formula  space group  theory  density ρ [g/cm^3]  Fermi-level density of states [per eV per atom]
Ca2Cu2Ga  #71  PBEsol  4.60  0.47